[r2SCAN, from the optical spectrum] Sn3Sb2Te2 (space group R-3m): Drude plasma energy ħω_p = 5.54 eV
[r2SCAN, from the optical spectrum] AuCs2 (space group Pbcn), wavelength: 1550, thickness: 10: Drude plasma energy ħω_p = 1.31 eV
[r2SCAN, from the optical spectrum] KSrLaTe7 (space group Cmcm): Drude plasma energy ħω_p = 6.37 eV
[r2SCAN, from the optical spectrum] BaK3Si8 (space group P6/mmm): Drude plasma energy ħω_p = 4.33 eV